Computed values

Au2 Sn1 Ti1 (No. 123) | r2SCAN | (ρλ)_ab 13.90 10⁻¹⁶ Ω m² | out-of-plane (c-axis) ρλ product 9.477 10⁻¹⁶ Ω m²
Hf1 Zn2 (No. 191) | PBEsol | (ρλ)_ab 11.36 10⁻¹⁶ Ω m² | out-of-plane (c-axis) ρλ product 8.342 10⁻¹⁶ Ω m²
Ga1 Mg1 Pd1 (No. 107) | r2SCAN | (ρλ)_ab 10.75 10⁻¹⁶ Ω m² | out-of-plane (c-axis) ρλ product 15.69 10⁻¹⁶ Ω m²
Si1 Zn2 Zr1 (No. 123), using the TiZn₂Si cell parameters | PBEsol | (ρλ)_ab 12.02 10⁻¹⁶ Ω m² | out-of-plane (c-axis) ρλ product 16.94 10⁻¹⁶ Ω m²
Au1 Co1 Cu1 Sn1 (No. 156), under an applied pressure of 5 GPa | PBEsol | (ρλ)_ab 11.21 10⁻¹⁶ Ω m² | out-of-plane (c-axis) ρλ product 15.18 10⁻¹⁶ Ω m²
Sc2IrAg (P4/mmm) | r2SCAN | (ρλ)_ab 15.92 10⁻¹⁶ Ω m² | out-of-plane (c-axis) ρλ product 9.665 10⁻¹⁶ Ω m²
TaAu (P4/mmm), on the lattice of TaPt | PBEsol | (ρλ)_ab 5.471 10⁻¹⁶ Ω m² | out-of-plane (c-axis) ρλ product 12.99 10⁻¹⁶ Ω m²
Ge2 Ni2 Pd1 Rh1 (No. 99) | PBEsol | (ρλ)_ab 14.89 10⁻¹⁶ Ω m² | out-of-plane (c-axis) ρλ product 18.83 10⁻¹⁶ Ω m² | νH 0.362 | vL (polycrystal) 5.335 km/s | vt (polycrystal) 2.478 km/s | θD from the mean sound velocity 353.4 K
Pt (No. 166) | r2SCAN | (ρλ)_ab 3.811 10⁻¹⁶ Ω m² | out-of-plane (c-axis) ρλ product 6.623 10⁻¹⁶ Ω m² | ΔE vs. FCC 43.52 meV/atom
Al2 Pt1 Sr1 (No. 166) | r2SCAN | (ρλ)_ab 11.30 10⁻¹⁶ Ω m² | out-of-plane (c-axis) ρλ product 29.52 10⁻¹⁶ Ω m²
La1 Ti2 Zn1 (No. 99) | r2SCAN | (ρλ)_ab 8.842 10⁻¹⁶ Ω m² | out-of-plane (c-axis) ρλ product 17.98 10⁻¹⁶ Ω m²
Li (No. 229), under uniaxial strain of +2.4% in the [001] direction, other dimensions fixed | PBEsol | (ρλ)_ab 9.556 10⁻¹⁶ Ω m² | out-of-plane (c-axis) ρλ product 9.578 10⁻¹⁶ Ω m² | strain energy per atom 0.417 meV/atom | uniaxial stress σ (positive in tension) 0.286 GPa
Cu1 Hf1 Ir2 (No. 139) | r2SCAN | (ρλ)_ab 8.968 10⁻¹⁶ Ω m² | out-of-plane (c-axis) ρλ product 11.69 10⁻¹⁶ Ω m²
Ba1 Cu2 La1 Sn2 (No. 164) | PBEsol | (ρλ)_ab 26.42 10⁻¹⁶ Ω m² | out-of-plane (c-axis) ρλ product 48.48 10⁻¹⁶ Ω m² | νH 0.273 | vL (polycrystal) 3.655 km/s | vt (polycrystal) 2.042 km/s | θD from the mean sound velocity 228.3 K
Ba1 Cu3 Pt2 (No. 191) | PBEsol | (ρλ)_ab 19.55 10⁻¹⁶ Ω m² | out-of-plane (c-axis) ρλ product 13.55 10⁻¹⁶ Ω m² | νH 0.327 | vL (polycrystal) 3.957 km/s | vt (polycrystal) 2.008 km/s | θD from the mean sound velocity 258.9 K
MoIrZn (P4mm) | PBEsol | (ρλ)_ab 9.273 10⁻¹⁶ Ω m² | out-of-plane (c-axis) ρλ product 27.77 10⁻¹⁶ Ω m² | νH 0.261 | vL (polycrystal) 5.253 km/s | vt (polycrystal) 2.985 km/s | θD from the mean sound velocity 408.0 K
HfAgZn4 (P4/mmm) | PBEsol | (ρλ)_ab 9.312 10⁻¹⁶ Ω m² | out-of-plane (c-axis) ρλ product 21.20 10⁻¹⁶ Ω m² | νH 0.297 | vL (polycrystal) 4.293 km/s | vt (polycrystal) 2.309 km/s | θD from the mean sound velocity 308.6 K
AuCuAl (P3m1) | PBEsol | (ρλ)_ab 9.786 10⁻¹⁶ Ω m² | out-of-plane (c-axis) ρλ product 10.22 10⁻¹⁶ Ω m²
Hf1 Sb1 Ti1 (No. 107), using the TiNbSb cell parameters | r2SCAN | (ρλ)_ab 18.79 10⁻¹⁶ Ω m² | out-of-plane (c-axis) ρλ product 8.757 10⁻¹⁶ Ω m²
PtAl4Si (P4/mmm) | PBEsol | (ρλ)_ab 17.39 10⁻¹⁶ Ω m² | out-of-plane (c-axis) ρλ product 19.36 10⁻¹⁶ Ω m² | νH 0.302 | vL (polycrystal) 5.766 km/s | vt (polycrystal) 3.070 km/s | θD from the mean sound velocity 394.5 K
Hf1 P2 Sc1 (No. 166) | r2SCAN | (ρλ)_ab 12.56 10⁻¹⁶ Ω m² | out-of-plane (c-axis) ρλ product 13.48 10⁻¹⁶ Ω m²
fluorite-type CoSi₂, -1% (111) biaxial strain | PBEsol | (ρλ)_ab 9.081 10⁻¹⁶ Ω m² | out-of-plane (c-axis) ρλ product 9.337 10⁻¹⁶ Ω m² | strain energy per atom 2.783 meV/atom | mean in-plane stress (negative in compression) -3.538 GPa
Al1 Ba2 Ge1 (No. 160) | r2SCAN | (ρλ)_ab 23.36 10⁻¹⁶ Ω m² | out-of-plane (c-axis) ρλ product 44.24 10⁻¹⁶ Ω m²
bcc Mo, uniaxial strain ∥ [001]: -1.5% | LDA | (ρλ)_ab 5.965 10⁻¹⁶ Ω m² | out-of-plane (c-axis) ρλ product 5.818 10⁻¹⁶ Ω m²